1. Ag5Cu3 (space group C2/m): MEAM (force field) (remark: without LO-TO splitting) ω_max(Γ) 231 cm^-1
2. tetragonal Bi2CaF8 (space group I4/mmm, tetragonal): SevenNet-0 (machine-learned potential) (remark: without LO-TO splitting) ω_max(Γ) 384 cm^-1
3. tetragonal Nb4Ta3 (space group I4/mmm, tetragonal): PBEsol (remark: without LO-TO splitting) ω_max(Γ) 207 cm^-1
4. rhombohedral Ga2Ru3V3 (space group R3m, rhombohedral): PBEsol (remark: without LO-TO splitting) ω_max(Γ) 282 cm^-1
5. tetragonal GaRuMg (space group I4mm, tetragonal): PET-MAD-S 1.6 (machine-learned potential) (remark: without LO-TO splitting) ω_max(Γ) 321 cm^-1
6. Mg8SiSn3 (space group Pm-3m): PET-OMat-S (machine-learned potential) (remark: without LO-TO splitting) ω_max(Γ) 270 cm^-1
7. TaWMo4 (space group Cmmm): EAM (force field) (remark: without LO-TO splitting) ω_max(Γ) 270 cm^-1
8. Ni5Cu4 (space group I4/mmm): PBEsol (remark: without LO-TO splitting) ω_max(Γ) 268 cm^-1
9. trigonal PdLiRbF6 (space group P312, trigonal): PBEsol (remark: without LO-TO splitting) ω_max(Γ) 598 cm^-1
10. hexagonal In3Cu2Y3 (space group P-62m, hexagonal): PBEsol (remark: without LO-TO splitting) ω_max(Γ) 169 cm^-1
11. tetragonal CuNi2Mo (space group P4/mmm, tetragonal): PBEsol (remark: without LO-TO splitting) ω_max(Γ) 281 cm^-1
12. orthorhombic In6Ti5Hf (space group Immm, orthorhombic): PBEsol (remark: without LO-TO splitting) ω_max(Γ) 251 cm^-1